Calculated properties

MgBeCd2Te4 (Cm), (010) surface, 8.8 Å film; HSE06; mean NN distance 2.597 Å; slab thickness d between the centres of the outermost atoms 7.599 Å; separation of the closest pair of atoms 2.383 Å
Ba2TiRuO6 (Fm-3m, cubic), Ru_Ti^× center, 40 atoms/cell; r²SCAN; density of states N(E) averaged over approximately EF ± 0.4 eV 0.608 states/eV per atom
CuAg3Bi2O6 (Pc, monoclinic); r²SCAN; θD^el 228.3 K
AuCu2NiSn2(100) slab (C2/m, monoclinic), 13.0 Å slab; PBEsol; surface formation energy 0.94 J/m^2
pyroxene-type BiGaO3, Zr_Bi center, 1 out of 8; DD-r2SCANH; theoretical HOMO-LUMO energy gap ΔEHL 1.757 eV; total spin moment ms of the cell 1 Bohr magnetons; maximum local spin moment 0.126 Bohr magnetons
PdAl2 (Fm-3m, cubic); LDA (remark: doubtful: it includes the strain energy of another functional's geometry); formation energy -0.65 eV/atom
La3B2N4 (Immm, orthorhombic); HSE06; density of states N(E) averaged over approximately EF ± 0.4 eV 0.099 states/eV per atom
Nb7V (I4/mmm, tetragonal), Zr_V center, 1 out of 4; PBEsol; density of states N(E) averaged over approximately EF ± 0.4 eV 1.433 states/eV per atom
NbReS2Te2 (Imm2, orthorhombic); HISS; density of states N(E) averaged over approximately EF ± 0.4 eV 0.374 states/eV per atom
Mg3Ag2Ga9 (C2/m), In substituting for Ag, 1 in 4; r²SCAN; lattice constant a 12.98 Å; lattice parameter b 9.972 Å; c-axis lattice parameter 4.233 Å; average distance from the dopant site to its 11 nearest neighbors 2.951 Å; change in cell volume per atom 2.976 %
Ni6AuZn5 (P2/m, monoclinic); vdW-DF-cx (remark: doubtful: it includes the strain energy of another functional's geometry); formation energy -0.22 eV/atom
Ra2MgMoO6 (Fm-3m, cubic), V_Ra^× center, 30 atoms/cell; HSE06; theoretical HOMO-LUMO energy gap ΔEHL 0.599 eV; total spin moment ms of the cell 2 Bohr magnetons; maximum local spin moment 0.625 Bohr magnetons